First-principles data

| Formula | Case | Method | Remark | Forward barrier from the adsorbed state [eV] |
|---|---|---|---|---|
| α-quartz SiO2(0001) with 9.7 geminal silanols per nm² | etch step (*O)2SiF2 + HCl(g) + NH3(g) → (*O)SiClF2 + *OH + NH3(g) (HCl breaking the Si-O back bond, with NH3 as the proton's relay), 1.44 nm² cell | HSE06-D3(BJ)//r2SCAN+rVV10 with a CCSD(T) cluster correction | r2SCAN+rVV10 missed its lab check on barriers; a higher saddle may lie on the way; a proton is already shared or passed in the adsorbed state; the saddle covers only a later part of the step | 1.92 |